Computed values

## Ga$_{3}$Co$_{4}$Ge [P4/mmm, tetragonal], (1 1 0) slab, 8.0 Å thick
DFT-HSE06 results
remark: doubtful
work function: 4.3 eV